Simulation summary

Formula, Space group, Method, Result
Ga2CS, I-42d, Boltzmann equation in r2SCAN, "ratio of coherence conductivity κc to total lattice thermal conductivity κL at 300 K (BTE with the r2SCAN functional) 0.68 %; max-to-min anisotropy ratio of the phonon thermal conductivity at 300 K from r²SCAN BTE calculations 1.38; lowest principal lattice thermal conductivity at 300 K from the phonon Boltzmann equation with r2SCAN force constants 21.09 W m⁻¹ K⁻¹; mean relative phonon linewidth at 300 K (BTE, r2SCAN) 0.56 %; direction-averaged lattice contribution to the thermal conductivity at 300 K from Boltzmann transport theory at the r2SCAN level 23.79 W m⁻¹ K⁻¹; direction-averaged κL (r2SCAN, 300 K, 20 nm grains) 4.8 W m⁻¹ K⁻¹"
MgAlCrS4, "Imma, No. 74", Boltzmann equation in r2SCAN+rVV10, "ratio of coherence conductivity κc to total lattice thermal conductivity κL at 300 K (BTE with the r2SCAN functional) 2.21 %; mean relative phonon linewidth at 300 K (BTE, r2SCAN) 0.78 %"